Within ωB97M-V/SMD//B3LYP-D4 with no outer waters, the aqueous conversion of [Bi(NH2OH)2(H2O)6]³⁺ (distorted dodecahedral, singlet, ligand bound by 2 O on N, protonated at amine N ×2) to [Bi(NH2OH)2(H2O)4]³⁺ (octahedral, singlet, ligand bound by 2 O on N, protonated at amine N ×2) (balanced by liquid water; ligand, in any protonation state: hydroxylamine) (remark: not checked against measurements) is found to have a standard Gibbs energy change at 25 °C of -1.8 kJ/mol.

Tc_Al in sapphire (Al2O3) (spin-polarized, total moment 1 μB at charge state -1 and 0 μB at charge state -2) was studied in HISS + one-dimensional multiphonon theory with HSE06 coupling (remark: a lower electronic state was found; such values missed their lab check badly, and real capture can be far faster), where its direct multiphonon capture cross-section at 300 K (electron capture at charge -1) equals 7.6e-19 cm².

Within LAK on r²SCAN geometries, an O atom (bonded to 3 Ga; 3.01 Å from the defect) at an O vacancy holding one H (charge +1; as H on metal; the missing O was bonded to 3 Ga; nearest metals Ga at 1.9 Å, Ga at 2.1 Å, Ga at 2.4 Å, Ga at 3.4 Å and Ga at 3.6 Å) in a-InGaO (In:Ga = 1:5) (remark: such values missed their lab check; a learned potential made the glass; includes a lasting rearrangement of the glass) is found to have a quadrupole coupling C_Q of ¹⁷O of 2.94 MHz.

Within r²SCAN+rVV10, a 6-layer stack of BN in Ab Bc Ab Ca Ab Bc stacking (stacking sequence read from the bottom up, capital letters denote anions) is found to have a spacing between the facing atomic planes of layers 1 and 2 (from the bottom) of 3.276 Å, a spacing between the facing atomic planes of layers 2 and 3 (from the bottom) of 3.263 Å, a spacing between the facing atomic planes of layers 3 and 4 (from the bottom) of 3.258 Å, a spacing between the facing atomic planes of layers 4 and 5 (from the bottom) of 3.261 Å and a spacing between the facing atomic planes of layers 5 and 6 (from the bottom) of 3.277 Å.

Within r²SCAN on HSE06 geometries, Ge on Si's site next to Sn on Si's site in α-quartz SiO2 in P3221 (charge -1, spin 1/2, about C1 symmetry, nucleus: O with 1 Si at 1.59 Å and 1 Sn at 1.97 Å, 1.97 Å from the atom with the most spin) (remark: a lower, rearranged state exists; in a test radical the isotropic part was over 25% off the all-electron value) is found to have an isotropic ¹⁷O hyperfine coupling a of -38.8 MHz and an axial ¹⁷O hyperfine coupling b (A∥ = a + 2b) of -5.73 MHz.

Within a mean-field microkinetic model on rev-vdW-DF2 (worse than guessing on published processes), thermal (plasma-free) ALD of Mo on Mo(111), MoO2Br2 + SiH4 chemistry (doses: 10 Pa for 2 s then 100 Pa for 10 s, with 5 s purges) (remark: this model missed its lab check; a real surface may go on oxidising; no growth of Mo, with solid SiO2 favoured; that may be false, as this functional puts deposition too far uphill) is found to have a net Mo growth per cycle (100 °C) of 0.00 atoms/nm², a net Mo growth per cycle (200 °C) of 0.00 atoms/nm², a net Mo growth per cycle (300 °C) of 0.00 atoms/nm² and a net Mo growth per cycle (400 °C) of 0.00 atoms/nm².

Within harmonic transition-state theory on RPBE//rev-vdW-DF2, the reaction [CH3][N]1[SiH2]2[N]([CH3])[C]12[CH3]* → cyclo[C(CH3)(NCH3)N(CH3)SiH2]* on Ni/Si-terminated NiSi(010) (axes b < a < c) (remark: a bond is so stretched that an adsorbate may be little more than its pieces; further bonds break past the saddle) is found to have a log10 of the forward rate constant in s⁻¹ (200 °C) of 7.7, a log10 of the forward rate constant in s⁻¹ (300 °C) of 8.7 and a log10 of the forward rate constant in s⁻¹ (400 °C) of 9.5.

Fe_Zr in orthorhombic PbZrO3 was studied in DFT-r2SCAN, where its Bader charge of the Fe atom (defect charge -4) equals 1.22 e.